compound  space group  system  theory  result
Ga2AlBP4  #160  (11-20)-plane biaxial strain: -2.25%  DFT (PBEsol)  energy relative to the unstrained cell 12.27 meV/atom; mean in-plane stress, positive in tension -4.926 GPa
SrMgTiPt2  #119  -  BLYP  volume 22.5 Å³ per atom